r²SCAN predicts that S_Se (q = 0) in Sr4Se3S (No. 221) (supercell of 32 atoms) has a mean outward displacement of first-shell atoms from the defect site of -0.045 Å and a largest atomic shift in the host crystal of 0.046 Å.
GGA-PBEsol predicts that Va_Si (q = 0) in B27 titanium monosilicide (supercell of 32 atoms) has a mean outward displacement of first-shell atoms from the defect site of -0.024 Å and a largest atomic shift in the host crystal of 0.130 Å.